With HSE06, we obtain for monoclinic BeZn3Se4 (Pm, #6) ((010) biaxial strain, ε = +2.4%) a computed minimum direct band gap of 2.575 eV.
With HSE06, we obtain for Cs2CaH2F2 (I4/mmm) (at 4 GPa) a computed minimum direct band gap of 4.576 eV.
With DD-r2SCANH, we obtain for tetragonal AlB2N2P (I-4m2, #119) (external pressure of 20 GPa) a computed minimum direct band gap of 2.255 eV.
Measurements on unstrained SiC (3C, F-43m) find a smallest direct gap of 6.0 eV (298 K). Calculations on 27R-SiC (R3m) (+2% uniaxial strain along [0001], other dimensions held) with DD-r2SCANH yield a computed minimum direct band gap of 4.540 eV.